compound  symmetry  case  functional  result
LaAg2Al2  I4/mmm  at 6 GPa  PBEsol+SOC  lowest optical phonon frequency at Γ (imaginary shown as negative) 68.36 cm^-1
tetragonal MgHg2BeTe4  P-4m2  -  DFT-HSE06  mass density 6.262 g/cm3; mean NN distance 2.695 Å; unit cell dimension a 4.419 Å; unit-cell edge length c 12.83 Å; ⟨d_NN⟩ (Be site, 4-fold coordination) 2.537 Å